Calculated properties

Q: What does DFT-HSE06 give for LuCoC2 (space group No. 38) (+0.75% [001]/[010] shear strain) (remark: doubtful)?
A: The average Fermi velocity is 2.608 10⁵ m/s.

Q: What does AM05 give for CaZnSi2 (space group No. 166)?
A: The average Fermi velocity is 7.194 10⁵ m/s.

Q: What does DFT-HSE06 give for La2Au (space group P-3m1) (remark: doubtful)?
A: The average Fermi velocity is 3.016 10⁵ m/s.

Task: estimate the r²SCAN-L result for Nb2CrMn (space group Fm-3m) (remark: doubtful).
Answer: average Fermi velocity 3.784 10⁵ m/s

Q: What does DFT-HSE06 give for Mg2PtZn (space group No. 123) (remark: doubtful)?
A: The average Fermi velocity is 11.57 10⁵ m/s.

Task: estimate the DFT (LDA) result for Ru2ZrN (space group Cmmm) (remark: doubtful).
Answer: average Fermi velocity 3.514 10⁵ m/s

Q: What does WC give for La3Al (space group No. 221) (remark: doubtful)?
A: The average Fermi velocity is 3.058 10⁵ m/s.

Q: What does LAK give for Au2PdZn (space group No. 123) (remark: doubtful)?
A: The average Fermi velocity is 9.159 10⁵ m/s.

Task: estimate the LDA (VWN) result for half-Heusler MgCuSb (space group F-43m) (remark: doubtful).
Answer: average Fermi velocity 6.751 10⁵ m/s

Task: estimate the TPSS result for ScRhAu2 (space group P4/mmm) (remark: doubtful).
Answer: average Fermi velocity 4.339 10⁵ m/s

Q: What does DFT-r2SCAN give for Au3Cu (space group Pm-3m)?
A: The average Fermi velocity is 8.980 10⁵ m/s.

Task: estimate the optB86b-vdW result for PtSb2 (space group No. 225) (remark: doubtful).
Answer: average Fermi velocity 6.690 10⁵ m/s

Task: estimate the r²SCAN+rVV10 result for BaSrPt (space group No. 107) (remark: doubtful).
Answer: average Fermi velocity 3.038 10⁵ m/s

Task: estimate the DFT-HSE06 result for NbTa2Mo (space group No. 216) (cell parameters taken from NbW2Mo) (remark: doubtful).
Answer: average Fermi velocity 7.160 10⁵ m/s

Task: estimate the DFT (LDA) result for Zr2AuCu (space group No. 123).
Answer: average Fermi velocity 2.539 10⁵ m/s

Task: estimate the DFT-HSE06 result for hexagonal close-packed Rh (remark: doubtful).
Answer: average Fermi velocity 4.741 10⁵ m/s

Q: What does r²SCAN+rVV10 give for SrHfAu2 (space group No. 123) (remark: doubtful)?
A: The average Fermi velocity is 4.270 10⁵ m/s.

Task: estimate the DFT-PBEsol result for ScZr2Al (space group No. 123) (remark: doubtful).
Answer: average Fermi velocity 2.315 10⁵ m/s

Q: What does HSE12 give for YZr2Al (space group No. 123) (remark: doubtful)?
A: The average Fermi velocity is 3.072 10⁵ m/s.

Task: estimate the r²SCAN-L result for VTaP2 (space group P-3m1) (on the lattice of VWP2) (remark: doubtful).
Answer: average Fermi velocity 2.766 10⁵ m/s

Q: What does BEEF-vdW give for Nb2MoZn (space group No. 123) ([110] axis strained uniaxially by -0.75%) (remark: doubtful)?
A: The average Fermi velocity is 3.933 10⁵ m/s.

Task: estimate the DFT-PBEsol result for TiTaWGa (space group F-43m) (remark: doubtful).
Answer: average Fermi velocity 2.098 10⁵ m/s

Q: What does DFT-HSE06 give for Zr3Mg (space group No. 47) (cell parameters taken from Zr3Zn) (remark: doubtful)?
A: The average Fermi velocity is 3.292 10⁵ m/s.

Task: estimate the DFT-HSE06 result for ScAgZnAl (space group No. 216) (+3% equibiaxial strain in (001)).
Answer: average Fermi velocity 8.183 10⁵ m/s, strain energy 6.737 meV/atom and half-trace of the in-plane stress tensor (compression negative) 2.461 GPa

Task: estimate the DFT-r2SCAN result for CaNiLiGa (space group No. 160) (cell parameters taken from SrNiLiGa) (remark: doubtful).
Answer: average Fermi velocity 4.423 10⁵ m/s

Q: What does DFT-HSE06 give for Ti2ZrC (space group No. 12) (remark: doubtful)?
A: The average Fermi velocity is 2.661 10⁵ m/s.

Q: What does BEEF-vdW give for TiCuZnIn (space group F-43m)?
A: The average Fermi velocity is 2.707 10⁵ m/s.

Task: estimate the r²SCAN+rVV10 result for CdSbP (space group No. 156) (remark: doubtful).
Answer: average Fermi velocity 8.599 10⁵ m/s

Q: What does OFR2 give for PtAg3 (space group Pm-3m) (at 4 GPa)?
A: The average Fermi velocity is 8.658 10⁵ m/s.

Task: estimate the DFT (LDA) result for TaNi2Al (space group No. 123) (remark: doubtful).
Answer: average Fermi velocity 4.387 10⁵ m/s

Task: estimate the DFT-HSE06 result for Hf2MnRh (space group No. 123) (remark: doubtful).
Answer: average Fermi velocity 5.967 10⁵ m/s

Task: estimate the DFT-HSE06 result for β-ZrSi (space group No. 63) (+1% equibiaxial strain in (010)) (remark: doubtful).
Answer: average Fermi velocity 5.428 10⁵ m/s